First-principles data

NaLiCrCl6 (P312) by r²SCAN+U => mean Na Bader volume 9.2 Å³, mean Li Bader volume 3.5 Å³, mean Cr Bader volume 8.8 Å³, mean Cl Bader volume 29.6 Å³
NaTlBa2Br6 (R3) by r²SCAN+rVV10 => mean Na Bader volume 9.9 Å³, mean Tl Bader volume 32.7 Å³, mean Ba Bader volume 29.1 Å³, mean Br Bader volume 45.3 Å³
Tl2PbZnBr6 (P1) by r²SCAN+rVV10 => mean Tl Bader volume 33.3 Å³, mean Pb Bader volume 26.4 Å³, mean Zn Bader volume 13.3 Å³, mean Br Bader volume 39.0 Å³
TlCuMnTe2Se (P2_1/m) by r²SCAN+rVV10 => mean Tl Bader volume 28.8 Å³, mean Cu Bader volume 14.1 Å³, mean Mn Bader volume 11.8 Å³, mean Te Bader volume 34.1 Å³, mean Se Bader volume 26.8 Å³
K4PoO4 (P-1) by r2SCAN => mean K Bader volume 21.5 Å³, mean Po Bader volume 25.9 Å³, mean O Bader volume 19.7 Å³
Cs2AgCrS4 (Fddd) by r²SCAN+rVV10 => mean Cs Bader volume 38.0 Å³, mean Ag Bader volume 21.0 Å³, mean Cr Bader volume 9.9 Å³, mean S Bader volume 32.0 Å³
La5YAg6 (Cmmm) by r2SCAN => mean La Bader volume 24.8 Å³, mean Y Bader volume 18.0 Å³, mean Ag Bader volume 30.5 Å³
GaNbVO6 (P4_2nm) by r²SCAN+U => mean Ga Bader volume 6.9 Å³, mean Nb Bader volume 8.8 Å³, mean V Bader volume 6.9 Å³, mean O Bader volume 11.9 Å³
Rb3AlBi2 (Ibam) by r²SCAN+rVV10 => mean Rb Bader volume 34.5 Å³, mean Al Bader volume 15.0 Å³, mean Bi Bader volume 65.6 Å³
Rb3(B12H12)I (R-3m) by r2SCAN => mean Rb Bader volume 28.9 Å³, mean B Bader volume 6.8 Å³, mean H Bader volume 11.4 Å³, mean I Bader volume 52.2 Å³
Ti5Al (P-62m) by r2SCAN => mean Ti Bader volume 16.0 Å³, mean Al Bader volume 21.3 Å³
LaMg4Ge2 (P4_2/mnm) by r2SCAN => mean La Bader volume 25.6 Å³, mean Mg Bader volume 8.4 Å³, mean Ge Bader volume 43.5 Å³
Co5Si2B (I4/mcm) by r2SCAN => mean Co Bader volume 10.2 Å³, mean Si Bader volume 10.5 Å³, mean B Bader volume 7.2 Å³
U2HfSe6 (C2/m) by r²SCAN+rVV10 => mean U Bader volume 20.7 Å³, mean Hf Bader volume 13.6 Å³, mean Se Bader volume 34.3 Å³
La4CuIn (C2/c) by r2SCAN => mean La Bader volume 30.4 Å³, mean Cu Bader volume 24.4 Å³, mean In Bader volume 38.6 Å³
Cs3LiCu2Br8 (C2/m) by r²SCAN+U+rVV10 => mean Cs Bader volume 39.1 Å³, mean Li Bader volume 4.0 Å³, mean Cu Bader volume 14.2 Å³, mean Br Bader volume 39.7 Å³